Simulation summary

Within DFT (r2SCAN), an O atom (bonded to 2 Ga and 1 Zn; 3.45 Å from the defect) at interstitial H (charge -1; as H on metal; nearest metals In at 1.7 Å, Ga at 2.8 Å, Ga at 3.5 Å and Zn at 3.7 Å) in a-InGaZnO$_4$ (low density, 4.75 g/cc) (remark: such values missed their lab check; a learned potential made the glass; usually not the lowest form at this charge) is found to have a C_Q (e²qQ/h) of ¹⁷O of 4.82 MHz and an EFG tensor asymmetry of 0.66.